{"formula": "C₈H₁₂CuN₄O₆V₂", "sg": "P2₁/c", "xc": "r²SCAN+rVV10", "computed minimum direct energy gap [eV]": 1.88}
{"formula": "Cs₃F₈Hg₂K", "sg": "P-3m1", "xc": "HSE06 hybrid DFT", "computed minimum direct energy gap [eV]": 4.84, "computed band gap including spin-orbit coupling [eV]": 4.69, "computed direct gap Eg,dir with spin-orbit coupling included [eV]": 4.74}
{"formula": "AgCdCuS₄Si", "sg": "I-4", "xc": "HSE06 hybrid DFT", "computed minimum direct energy gap [eV]": 2.12, "computed band gap including spin-orbit coupling [eV]": 2.09}
{"formula": "O₈PbS₂Zn", "sg": "R-3", "xc": "HSE06 hybrid DFT", "computed minimum direct energy gap [eV]": 6.25, "computed band gap including spin-orbit coupling [eV]": 5.34, "computed direct gap Eg,dir with spin-orbit coupling included [eV]": 5.52}
{"formula": "C₁₉H₂₀O", "sg": "Cmc2₁", "xc": "HSE06 hybrid DFT", "computed minimum direct energy gap [eV]": 4.38, "computed band gap including spin-orbit coupling [eV]": 4.38}
{"formula": "As₂BaS₄", "sg": "P1", "xc": "HSE06 hybrid DFT", "computed minimum direct energy gap [eV]": 2.75, "computed band gap including spin-orbit coupling [eV]": 2.70}
{"formula": "CaNpO₈P₂", "sg": "C2", "xc": "HSE06 hybrid DFT", "computed minimum direct energy gap [eV]": 3.52}
{"formula": "C₁₄H₁₀Br₂Cu₂N₄", "sg": "C2/c", "xc": "HSE06 hybrid DFT", "computed minimum direct energy gap [eV]": 1.71, "computed band gap including spin-orbit coupling [eV]": 1.70}